Computed values

According to r2SCAN, a (110) film of LaSb (about 15 Å thick) (remark: doubtful) has a density of states N(E) averaged over approximately EF ± 0.2 eV of 0.380 states/eV per atom. At the PBEsol level, the (001) surface plane of ScMnGe (P4/nmm) (6.7 Å slab) shows a mean nearest-neighbor separation of 2.561 angstrom, a z_max − z_min of the slab's atomic positions of 4.214 angstrom and a smallest interatomic separation of 2.480 angstrom. According to r2SCAN, Ti2Co (I4/mcm) has a lattice parameter along the a axis of 5.841 angstrom and a unit cell dimension c of 5.178 angstrom. According to r2SCAN, a neutral Zr vacancy (site 2 of 2) in HfZr3Co4 (Pmmm) (32-atom cell) has a mean outward relaxation of the nearest neighbours around the defect of 0.369 angstrom and a largest atomic shift in the host crystal of 0.604 angstrom. At the PBEsol level, the neutral lithium interstitial in TiBiAl2O6 (R3) (40-atom supercell, elemental reference states) shows an E_form of 0.78 eV. At the r2SCAN level, the (100) surface plane of YMnVSi2 (I-4m2) (7.6 Å slab) (remark: doubtful) shows a surface energy γ of 2.02 J/m^2. At the PBEsol level, KLi2Sb (Pmmn) shows a me* of 0.25 mₑ. At the mBJ level, Na2Mn3Cl8 (R-3m) shows a largest single-site spin moment (m_max) of 4.480 Bohr magnetons. According to r2SCAN, Cd2HgTe3 (Pmn2_1) has a calculated largest energy gap near the Fermi level of 0.483 eV and a calculated E_LUMO − E_HOMO of 0.483 eV. At the r²SCAN+rVV10 level, MoRh5Ga4 (P4/mmm) shows a cell volume per atom of 13.6 Å³ per atom. According to PBEsol, YRhAu2 (I-4m2) (remark: without LO-TO splitting) has a highest optical phonon frequency at Γ of 180 1/cm. At the AM05 level, CsK3Mg2Pb2 (Pm) (remark: doubtful: it includes the strain energy of another functional's geometry) shows a ΔEf of -0.08 eV atom⁻¹.